With r²SCAN on HSE06 geometries, we obtain for a silver-on-indium substitution in bixbyite In2O3 (charge -1, spin 1/2, on the In site with 6 O at a mean 2.19 Å, about C2 symmetry, nucleus: In with 6 O at 2.15 to 2.19 Å, 3.75 Å from the atom with the most spin, mean of 2 alike) (remark: the isotropic part lacks core polarization) a ¹¹⁵In isotropic hyperfine constant of -11.2 MHz and a b(¹¹⁵In) (A∥ = a + 2b) of 1.66 MHz.